{"compound": "HfTi2Ni3PdAs4", "space_group": "Pm", "method": "r²SCAN", "hafnium 5d density of states at the Fermi energy per eV per hafnium atom": 0.24, "titanium 3d density of states at the Fermi energy per eV per titanium atom": 0.45, "nickel 3d density of states at the Fermi energy per eV per nickel atom": 0.16, "palladium 4d density of states at the Fermi energy per eV per palladium atom": 0.084, "arsenic 4s density of states at the Fermi energy per eV per arsenic atom": 0.004, "arsenic 4p density of states at the Fermi energy per eV per arsenic atom": 0.062}